Task: estimate the HSE06 hybrid DFT result for Pb3Sn2HgTe6 (C2/m).
Answer: energy of formation -0.32 eV per atom